Calculated properties

Zr2GeO6 in P-3m1; LAK; mean electron effective mass: 1.38 electron masses
SnSiO4 in C2221; r²SCAN (remark: doubtful); hole mass (harmonic mean over directions): 4.086 m_e
MoN (molybdenum mononitride) in P63/mmc, on the lattice of NbN; MACE-MPA-0 (machine-learned potential) (remark: without LO-TO splitting); highest zone-center phonon frequency: 319 cm⁻¹
FeNiBi2 in Cmmm, -1.2% uniaxial strain along [100]; GGA-PBEsol; lattice constant a: 5.329 Å; lattice constant b: 9.832 Å; lattice constant c: 8.925 Å; density: 11.35 g/cm³; mean distance to the nearest neighbour: 2.682 Å; shortest distance from Ni to its first shell of neighbours: 2.664 Å